Simulation summary

formula  space group  system  functional  valence band maximum below the vacuum level [eV]
ordered YCuGe0.5Sn0.5  P3m1  (11-20) facet, 4.4 Å thin film  r2SCAN+SOC  3.49